{"formula": "HfTiPd₂Cu₂Al₂", "sg": "P4̄m2, #115", "xc": "DFT-r2SCAN", "R(589 nm) [%]": 45.75, "index of refraction at 589 nm": 2.916, "absorption index k at 589 nm": 2.483, "index of refraction at 193 nm": 1.467, "absorption index k at 193 nm": 2.516}
{"formula": "Rh3CoAl4", "sg": "P4/mmm", "xc": "DFT-r2SCAN", "R(589 nm) [%]": 48.61, "index of refraction at 589 nm": 2.722, "absorption index k at 589 nm": 2.708, "index of refraction at 193 nm": 2.606, "absorption index k at 193 nm": 1.615}
{"formula": "Mg2GeO4", "sg": "I41/amd", "case": "Ti substituting for Mg, 1 in 8", "xc": "DFT-r2SCAN", "remark": "doubtful: the moment doesn't fit the electron count, so bands are partly filled on this k-mesh", "R(589 nm) [%]": 5.610, "index of refraction at 589 nm": 1.524, "absorption index k at 589 nm": 0.296, "index of refraction at 193 nm": 2.079, "absorption index k at 193 nm": 0.442}
{"formula": "In4Sn2GaBi", "sg": "P-4m2", "xc": "GAM", "R(589 nm) [%]": 89.96, "index of refraction at 589 nm": 1.173, "absorption index k at 589 nm": 6.483, "index of refraction at 193 nm": 0.142, "absorption index k at 193 nm": 1.887}
{"formula": "SrCaIr₄In₄", "sg": "Cmmm, #65", "xc": "DFT-PBEsol", "R(589 nm) [%]": 55.72, "index of refraction at 589 nm": 2.635, "absorption index k at 589 nm": 3.254, "index of refraction at 193 nm": 1.385, "absorption index k at 193 nm": 1.715}
{"formula": "La₂Pt₂Mg", "sg": "P4/mbm, #127", "xc": "DFT-PBEsol", "R(589 nm) [%]": 48.07, "index of refraction at 589 nm": 2.359, "absorption index k at 589 nm": 2.624, "index of refraction at 193 nm": 1.143, "absorption index k at 193 nm": 2.074}
{"formula": "Pt9CuIn2", "sg": "P4/mmm", "case": "neutral C interstitial, 24-atom cell", "xc": "TM", "R(589 nm) [%]": 66.03, "index of refraction at 589 nm": 2.773, "absorption index k at 589 nm": 4.291, "index of refraction at 193 nm": 1.831, "absorption index k at 193 nm": 1.643}
{"formula": "In₂MnMoO₆", "sg": "R3, #146", "xc": "DFT-PBEsol", "R(589 nm) [%]": 13.48, "index of refraction at 589 nm": 2.091, "absorption index k at 589 nm": 0.335, "index of refraction at 193 nm": 1.787, "absorption index k at 193 nm": 1.277}
{"formula": "InTaO₄", "sg": "I4₁md, #109", "case": "neutral Ta_In defect, simulation box of 24 atoms", "xc": "DFT-PBEsol", "remark": "doubtful: the moment doesn't fit the electron count, so bands are partly filled on this k-mesh", "R(589 nm) [%]": 11.55, "index of refraction at 589 nm": 2.026, "absorption index k at 589 nm": 0.077, "index of refraction at 193 nm": 1.682, "absorption index k at 193 nm": 1.327}
{"formula": "YGa2AlN4", "sg": "Pmm2", "xc": "HSE06+BSE", "R(589 nm) [%]": 18.96, "index of refraction at 589 nm": 2.543}
{"formula": "ZrW₂MoSe₅S₃", "sg": "Pm, #6", "xc": "r²SCAN+D3(BJ)", "R(589 nm) [%]": 34.37, "index of refraction at 589 nm": 3.733, "index of refraction at 193 nm": 1.901, "absorption index k at 193 nm": 2.155}
{"formula": "Zn4Ag3", "sg": "I4/mmm", "xc": "DFT-PBEsol", "remark": "doubtful: it relaxed to a cell whose proportions differ from the given one's by over 8%", "R(589 nm) [%]": 61.15, "index of refraction at 589 nm": 1.875, "absorption index k at 589 nm": 3.323, "index of refraction at 193 nm": 0.855, "absorption index k at 193 nm": 1.370}
{"formula": "ZrTiPd₂Cu₂Al₂", "sg": "P4̄m2, #115", "xc": "DFT-r2SCAN", "R(589 nm) [%]": 46.53, "index of refraction at 589 nm": 2.927, "absorption index k at 589 nm": 2.545, "index of refraction at 193 nm": 1.402, "absorption index k at 193 nm": 2.551}
{"formula": "BaInBi₄", "sg": "F4̄3m, #216", "case": "Sb_Bi defect, 6.25% Sb substitution", "xc": "DFT-r2SCAN", "remark": "doubtful: the cells may differ in a second way, such as a distortion that only some of them made, so their differences needn't come from the stated change", "R(589 nm) [%]": 60.33, "index of refraction at 589 nm": 2.249, "absorption index k at 589 nm": 3.481, "index of refraction at 193 nm": 0.617, "absorption index k at 193 nm": 1.772}
{"formula": "GeSiN₂O", "sg": "Cc, #9", "case": "Ga_Si defect, 16.7% Ga substitution", "xc": "DFT-r2SCAN", "R(589 nm) [%]": 8.120, "index of refraction at 589 nm": 1.792, "absorption index k at 589 nm": 0.080, "index of refraction at 193 nm": 2.375, "absorption index k at 193 nm": 0.463}
{"formula": "W₄Ta₇Mo₅", "sg": "P4̄3m, #215", "xc": "MS2", "R(589 nm) [%]": 54.04, "index of refraction at 589 nm": 3.143, "absorption index k at 589 nm": 3.192, "absorption index k at 193 nm": 3.498}